{"formula": "InV3O9", "sg": "C2/c", "xc": "r2SCAN+U", "density [g/cm³]": 3.14, "energy above competing phases [meV/atom]": 3}
{"formula": "C1 Cd1 N2", "sg": "No. 166", "xc": "DFT-r2SCAN", "density [g/cm³]": 4.79, "energy above competing phases [meV/atom]": -13, "cohesive energy [eV/atom]": 4.59}